Calculated properties

According to r2SCAN meta-GGA, Co5Ir2 [C2/m] has a highest magnetic moment on any atom of 2.09 μ_B, a net magnetization of 1.59 T, an abs(P(E<sub>F</sub>)) of 65 % and an energy by which FM order is favored over the best competing order of 102 meV per magnetic atom.

At the the study of adsorption in HSE06 (starting from r2SCAN+rVV10's structures) level, the Ba<sub>4</sub>P<sub>2</sub>S(100) surface [I-42d] (remark: at this coverage) shows a HSE06-calculated hydrogen adsorption energy ΔE_H of 0.31 eV.

According to r2SCAN+rVV10, Na<sub>2</sub>Sn<sub>3</sub>B<sub>3</sub>N<sub>3</sub>Se<sub>4</sub> [P321] has a volume of 19.8 A^3/atom.

According to r2SCAN meta-GGA, LiScNiSn [F-43m] has a net spin moment of 0.00 μB per atom.

According to r2SCAN meta-GGA, RbK2Pt8 [P63/mmc] has a formation enthalpy of -0.14 eV/atom.

According to r2SCAN+rVV10, a neutral Te vacancy defect in Li<sub>2</sub>Sr<sub>4</sub>BiAsTe<sub>2</sub> [Pmmn] (Te-rich limit) has a ΔE<sub>f</sub> of 4.54 eV.

At the HSE06 hybrid DFT level, HgBe<sub>7</sub>Te<sub>8</sub> [P-42m] shows a calculated VBM–CBM gap of 2.21 eV.

According to r2SCAN meta-GGA, ScTi<sub>2</sub>O<sub>5</sub> [Cmcm] has a B<sub>0</sub> of 179 GPa.